First-principles data

orthorhombic Ta$_2$NbMoB$_4$ (Amm2) | MN15-L | N(E) within ~0.4 eV of E$_F$ 0.303 states/eV per atom